Computed values

Q: What does rev-vdW-DF2 give for scission of surface-bound Si(CH3)(OH) into surface-bound SiCH3 and OH on Ru(0001)?
A: The Si–O distance in the transition state, breaking bond is 2.38 Å, the magnitude of the TS imaginary frequency with the slab atoms held fixed is 87 cm^-1, the net charge on the adsorbate at the saddle point (Bader partitioning) is 0.15 e and the zero-point energy correction to the forward activation energy is -0.04 eV.

Task: estimate the rev-vdW-DF2 result for OSiO(ads) → SiO(ads) + O(ads) on the Mo(110) surface.
Answer: Si–O distance in the transition state, breaking bond 2.14 Å, magnitude of the TS imaginary frequency with the slab atoms held fixed 170 cm^-1, net charge on the adsorbate at the saddle point (Bader partitioning) -1.59 e and zero-point energy correction to the forward activation energy -0.02 eV

Q: What does rev-vdW-DF2 give for the reaction Si(CH3)(OC(CH3)(CHC(CH3)(O)))* → acac* + SiCH3* on Cu(111) (acac: acetylacetonate)?
A: The Si–O distance in the transition state, breaking bond is 2.70 Å, the magnitude of the TS imaginary frequency with the slab atoms held fixed is 31 cm^-1, the net charge on the adsorbate at the saddle point (Bader partitioning) is -0.23 e and the zero-point energy correction to the forward activation energy is -0.03 eV.

Q: What does rev-vdW-DF2 give for O atom transfer from adsorbed OSiO to the Si-terminated TaSi2(10-12) surface, leaving SiO*?
A: The Si–O distance in the transition state, breaking bond is 2.32 Å, the magnitude of the TS imaginary frequency with the slab atoms held fixed is 182 cm^-1, the net charge on the adsorbate at the saddle point (Bader partitioning) is -2.11 e and the zero-point energy correction to the forward activation energy is -0.02 eV.

Q: What does rev-vdW-DF2 give for scission of surface-bound Si(CH3)(OH) into surface-bound SiCH3 and OH on W(110)?
A: The Si–O distance in the transition state, breaking bond is 2.31 Å, the magnitude of the TS imaginary frequency with the slab atoms held fixed is 171 cm^-1, the net charge on the adsorbate at the saddle point (Bader partitioning) is -0.50 e and the zero-point energy correction to the forward activation energy is -0.03 eV.

Task: estimate the rev-vdW-DF2 result for the reaction Si(CH3)(OC(CF3)(CHC(CF3)(O)))* → hfac* + SiCH3* on Ir(111) (hfac: hexafluoroacetylacetonate).
Answer: Si–O distance in the transition state, breaking bond 2.40 Å, magnitude of the TS imaginary frequency with the slab atoms held fixed 179 cm^-1, net charge on the adsorbate at the saddle point (Bader partitioning) 0.33 e and zero-point energy correction to the forward activation energy 0.00 eV

Q: What does rev-vdW-DF2 give for the reaction Si(CH3)(OC(CH3)(CHC(CH3)(O)))* → acac* + SiCH3* on Ni(111) (acac: acetylacetonate) (remark: the saddle has no imaginary mode on a rigid slab)?
A: The Si–O distance in the transition state, breaking bond is 2.39 Å, the net charge on the adsorbate at the saddle point (Bader partitioning) is -0.24 e and the zero-point energy correction to the forward activation energy is -0.02 eV.